Computed values

La₄O in Pm-3m; r2SCAN+rVV10; computed E_gap 0.00 eV
CsK₂Tl₃F₆ in C2/m; HSE06 hybrid DFT; computed E_gap 4.33 eV
Ba₈Pt₄Sc₃O₁₈ in Pm-3m; HSE06 hybrid DFT; computed E_gap 0.00 eV
K₃PmTb₂Se₆ in C2/m; HSE06 hybrid DFT (remark: 4f levels left out); computed E_gap 2.67 eV
VFe₄Al₃ in P4/mmm; r2SCAN meta-GGA; computed E_gap 0.00 eV
CrMn3Pt12 in P4/mmm; r2SCAN meta-GGA; computed E_gap 0.00 eV
Sc5PTe4 in R-3m; r2SCAN meta-GGA; computed E_gap 0.00 eV
Na₂LiSb in P6₃/mmc; HSE06 hybrid DFT; computed E_gap 1.36 eV
BaNiSnGe₂ in I4mm; HSE06 hybrid DFT; computed E_gap 0.00 eV
BaGdCuSeS₂ in Cmcm; HSE06 hybrid DFT; computed E_gap 1.99 eV
SrAu₄Zn₂Al in R-3m; r2SCAN meta-GGA; computed E_gap 0.00 eV
Ba₄LaTiNb₃O₁₅ in P3m1; HSE06 hybrid DFT; computed E_gap 4.09 eV
In3VO6 in R-3; HSE06 hybrid DFT; computed E_gap 1.55 eV
GaTi₂V₂S₈ in Imm2; HSE06 hybrid DFT; computed E_gap 0.88 eV
TiVCAs in P63mc; r2SCAN meta-GGA; computed E_gap 0.00 eV
KLiHg₂Br₆ in R-3; r2SCAN+rVV10; computed E_gap 2.71 eV